DFT results

When AuCuNi (No. 63) is calculated with DFT (r2SCAN), the principal component of the electric field gradient at the nickel site is -2.41 ×10²¹ V/m², the Ni-site field-gradient asymmetry parameter is 0.23, the size of the Ni NMR quadrupolar coupling C$_Q$ is 9.45 MHz, the highest-frequency Ni NQR line is 4.77 MHz, the principal component of the electric field gradient at the copper site is 1.00 ×10²¹ V/m² and the Cu-site field-gradient asymmetry parameter is 0.53.

When HgRb$_4$Cl$_6$ (No. 167) is calculated with r²SCAN+rVV10, the principal component of the electric field gradient at the chlorine site is 8.32 ×10²¹ V/m², the Cl-site field-gradient asymmetry parameter is 0.14, the size of the Cl NMR quadrupolar coupling C$_Q$ is 16.4 MHz and the highest-frequency Cl NQR line is 8.24 MHz.

When InFe$_8$Zr$_3$ (No. 160) is calculated with DFT (r2SCAN), the principal component of the electric field gradient at the indium site is 0.58 ×10²¹ V/m², the In-site field-gradient asymmetry parameter is 0.00, the size of the In NMR quadrupolar coupling C$_Q$ is 10.8 MHz and the highest-frequency In NQR line is 1.80 MHz.

We ran DFT (r2SCAN) on YAlO$_3$ (yttrium orthoaluminate) (No. 26) and found that its principal component of the electric field gradient at the yttrium site is 13.5 ×10²¹ V/m², its Y-site field-gradient asymmetry parameter is 0.32, its principal component of the electric field gradient at the aluminum site is -2.03 ×10²¹ V/m², its Al-site field-gradient asymmetry parameter is 0.36, its size of the Al NMR quadrupolar coupling C$_Q$ is 7.18 MHz and its highest-frequency Al NQR line is 2.10 MHz.

When NbTi$_2$Sc (No. 123) is calculated with DFT (r2SCAN), the principal component of the electric field gradient at the scandium site is -2.05 ×10²¹ V/m², the Sc-site field-gradient asymmetry parameter is 0.00, the size of the Sc NMR quadrupolar coupling C$_Q$ is 10.9 MHz, the highest-frequency Sc NQR line is 2.33 MHz, the principal component of the electric field gradient at the titanium site is 1.35 ×10²¹ V/m² and the Ti-site field-gradient asymmetry parameter is 0.00.

We ran DFT (r2SCAN) on CuNi$_3$Ca$_2$P$_4$ (No. 115) and found that its principal component of the electric field gradient at the calcium site is 0.71 ×10²¹ V/m², its Ca-site field-gradient asymmetry parameter is 0.40, its size of the Ca NMR quadrupolar coupling C$_Q$ is 0.700 MHz, its highest-frequency Ca NQR line is 0.148 MHz, its principal component of the electric field gradient at the copper site is 0.19 ×10²¹ V/m² and its Cu-site field-gradient asymmetry parameter is 0.00.

We ran DFT (r2SCAN) on NbTi$_5$C$_5$ (No. 12) and found that its principal component of the electric field gradient at the niobium site is 1.53 ×10²¹ V/m², its Nb-site field-gradient asymmetry parameter is 0.02, its size of the Nb NMR quadrupolar coupling C$_Q$ is 11.8 MHz and its highest-frequency Nb NQR line is 1.97 MHz.

When Ga$_4$Rh$_5$Hf (No. 123) is calculated with DFT (r2SCAN), the principal component of the electric field gradient at the hafnium site is -11.0 ×10²¹ V/m², the Hf-site field-gradient asymmetry parameter is 0.00, the size of the Hf NMR quadrupolar coupling C$_Q$ is 898 MHz and the highest-frequency Hf NQR line is 192 MHz.

When BAsSe$_4$ (No. 82) is calculated with r²SCAN+rVV10, the principal component of the electric field gradient at the boron site is 0.16 ×10²¹ V/m², the B-site field-gradient asymmetry parameter is 0.00, the size of the B NMR quadrupolar coupling C$_Q$ is 0.157 MHz, the highest-frequency B NQR line is 0.079 MHz, the principal component of the electric field gradient at the arsenic site is 0.48 ×10²¹ V/m² and the As-site field-gradient asymmetry parameter is 0.00.

We ran r²SCAN+rVV10 on Bi$_2$InKFr$_2$ (No. 72) and found that its principal component of the electric field gradient at the francium site is -15.0 ×10²¹ V/m², its Fr-site field-gradient asymmetry parameter is 0.27, its principal component of the electric field gradient at the potassium site is 2.02 ×10²¹ V/m², its K-site field-gradient asymmetry parameter is 0.69, its size of the K NMR quadrupolar coupling C$_Q$ is 2.95 MHz and its highest-frequency K NQR line is 1.59 MHz.

We ran DFT (r2SCAN) on stannite Cu2CdSnSe4 (I-42m) and found that its principal component of the electric field gradient at the tin site is -1.11 ×10²¹ V/m², its Sn-site field-gradient asymmetry parameter is 0.00, its principal component of the electric field gradient at the selenium site is 23.8 ×10²¹ V/m² and its Se-site field-gradient asymmetry parameter is 0.30.

We ran DFT (r2SCAN) on Rh$_3$Ca$_2$As (No. 166) and found that its principal component of the electric field gradient at the arsenic site is -2.50 ×10²¹ V/m², its As-site field-gradient asymmetry parameter is 0.00, its size of the As NMR quadrupolar coupling C$_Q$ is 18.8 MHz and its highest-frequency As NQR line is 9.40 MHz.